First-principles data

| formula | symmetry | system | method | remark | result |
|---|---|---|---|---|---|
| B1 Na2 O5 U1(100) slab | Cmcm | Na (out of NaO) termination above O (out of NaO) and UO$_{3}$B | r2SCAN+U | - | tensile surface stress averaged over directions 0.3 N/m |
| Ge1 Ir2 Mg2(001) slab | Immm | Mg termination above Ir$_{2}$Ge | r2SCAN meta-GGA | - | surface energy 1.02 J/m2 |
| BaNiO2 | Cmcm | (010) surface, ending in Ba over 2 O | r2SCAN+U | - | filled surface states above valence top 0.15 eV; tensile surface stress averaged over directions 1.1 N/m |
| Cd2GeP4 | Pnma | N on P's site, site 4c at 0.1 0.25 0.42, in the growth that favours it most | r2SCAN with HSE06 band edges | - | formation energy with Fermi level in mid gap 1.93 eV |
| S3 V1(10$\bar{3}$) slab | P2$_{1}$/m | S (out of VS) termination above S, S, V (out of VS) and VS, from the bulk band edges | r2SCAN+rVV10 | - | electron affinity 4.63 eV |
| antiperovskite Sr$_{3}$SnO | - | Nd$_\text{Sr}$ center, defect formation energy minimized over growth conditions | r2SCAN+rVV10 with HSE06 band edges | - | formation energy with Fermi level at valence band top (charge +1) 0.05 eV; formation energy with Fermi level at valence band top (charge 0) 0.21 eV |
| MgZnSe2 | Cm | Se on Zn's site, site 2a at 0.75 0 0.25, in the growth that favours it most | r2SCAN+rVV10 with HSE06 band edges | further charges may be stable | formation energy with Fermi level at valence band top (charge +2) 0.73 eV; formation energy with Fermi level at valence band top (charge +1) 1.05 eV; formation energy with Fermi level at valence band top (charge 0) 1.89 eV; formation energy with Fermi level at valence band top (charge -1) 3.88 eV; formation energy with Fermi level at valence band top (charge -2) 5.83 eV |
| Ti2NbP | Cmcm | (100) surface, ending in Ti2NbP over Ti2NbP | r2SCAN meta-GGA | - | work function 3.46 eV |
| C1 N4 Si2 | Aea2 | Mo$_\text{i}$ center, Δμ from equilibrium with the host's decomposition products | r2SCAN with HSE06 band edges | - | formation energy with Fermi level in mid gap 4.49 eV |
| As4 Cd1 Ga4 S1 | R3m | O$_\text{As}$ center, Wyckoff site 3a, (x, y, z) = (0, 0, 0.05), atomic chemical potentials minimizing the defect formation energy | r2SCAN with HSE06 band edges | further charges may be stable | formation energy with Fermi level at valence band top (charge +1) 1.59 eV; formation energy with Fermi level at valence band top (charge 0) 2.46 eV; formation energy with Fermi level at valence band top (charge -1) 3.17 eV |
| maricite-type AgMgVO$_{4}$ | - | Vac$_\text{Ag}$ center, Δμ from equilibrium with the host's decomposition products | r2SCAN with HSE06 band edges | further charges may be stable | formation energy with Fermi level at valence band top (charge +1) 1.91 eV; formation energy with Fermi level at valence band top (charge 0) 1.17 eV; formation energy with Fermi level at valence band top (charge -1) 1.81 eV |
| Eu1 Mg1 Pb1(100) slab | Pnma | Eu termination above Mg | r2SCAN meta-GGA | - | surface energy 0.74 J/m2 |